First-principles data

According to r2SCAN, the N_O defect in a-In-Ga-Zn-O with a cation ratio of In:Ga:Zn = 3:1:2 (charge +1, as N bonded to an O, with O bonded to Ga at 2.00 Å, Zn at 2.03 Å, and N bonded to Zn at 1.93 Å, In at 2.19 Å, In at 2.26 Å) (remark: a learned potential made the glass) has an O–N bond distance of 1.480 angstrom, a harmonic wavenumber of the highest localised defect vibration (host immobilised) of 833 cm^-1, a net charge on that O (Bader partitioning) of -0.88 e and a net charge on that N (Bader partitioning) of -0.85 e.